Computed values

Within r2SCAN+U, BaTi8O16 (I-4) is found to have a second-order elastic constant C16 of -18.7 GPa.
Within r2SCAN meta-GGA, Sc10Ge3Bi3 (P-62m) is found to have an enthalpy of formation of -0.8 eV/atom.